First-principles data

An ordered monolayer of the thiol C6H5F9S (R-SH → RS* + H*, R = 1H,1H,2H,2H-perfluorohexyl, H* on a surface anion) on clean (0001) facet of α-phase Al2O3 was studied in optB88-vdW on rev-vdW-DF2 geometries (remark: not checked against measurements; a small difference, which magnifies errors), where its differential reaction energy per molecule from 2.04 to 2.56 molecules/nm² (negative = favorable) equals -2.5 eV and its differential reaction energy per molecule from 2.56 to 3.41 molecules/nm² (negative = favorable) equals -1.5 eV.